Simulation summary

a regular Si-O bond near the interface of SiO2 on the polar faces of GaN, 1.3 Å into the amorphous SiO2 from interface 1, the Ga face, (0001), of GaN against SiO2, total charge 0, reaction: among the atoms of Si-O + HCl, a step that breaks O-H and forms O-H | RPBE (remark: one path at one site in one model; a more direct path may be much lower; not checked against measurements) | apparent reaction barrier measured from the isolated neutral site and gaseous HCl: 0.67 eV